DFT (PBEsol) predicts that Cr2MnO4 [Fd-3m] (remark: not the ground state) has a calculated density of 4.962 g/cm³, an average nearest-neighbour interatomic distance of 2.001 angstrom, a lattice parameter a of 8.419 angstrom and a mean separation ⟨d⟩ between manganese and its 4 closest neighbors of 2.021 angstrom. Measurements on Cr2MnO4 (Fd-3m) find a density of 4.952 g/cm³ (spinel, X-ray) and a = 8.436 Å (spinel). DFT (PBE) predicts that F substituting for O (next to 3 V) in Al3V3C4O4 [Pm] (12.5% F) has a lattice parameter a of 7.543 angstrom, a length of lattice vector b of 3.284 angstrom, a c-axis lattice parameter of 7.859 angstrom, a mean distance between the dopant and its 3 nearest neighbours of 2.050 angstrom and a volume change per atom of 0.711 %.